We ran B1WC on Mg2GeO4 (I-42m, tetragonal) and found that its theoretical band gap is 5.10 eV. As measured, Mg2GeO4 (spinel, Fd-3m) has an optical gap of 5.1 eV (film, spectroscopic ellipsometry).